HSE06 gives NiPd₄ (I4/mmm) a density of states N(E) averaged over approximately E_F ± 0.2 eV of 0.486 states/eV per atom, a spin polarization near E_F of -61.06 % and a max. atomic spin moment m_s of 1.350 μ_B.

MACE-MPA-0 (machine-learned potential) predicts that TlLaS₂ (R-3m) has a lowest ω_opt(Γ) (< 0 if imaginary) of 38.19 cm-1.

rev-vdW-DF2 predicts that ZrTiS4 (P2/m) (-1.5% biaxial strain in the (100) plane) has a ΔE vs. the undeformed cell of 5.001 meV atom⁻¹ and an average in-plane stress (σ_xx + σ_yy)/2 (tensile > 0) of -2.631 GPa.

MACE-MPA-0 (machine-learned potential) gives Ti6CoPt (I4/mmm) (+1% biaxial strain in the (001) plane) a ΔE vs. the undeformed cell of 1.195 meV atom⁻¹ and an average in-plane stress (σ_xx + σ_yy)/2 (tensile > 0) of 1.242 GPa.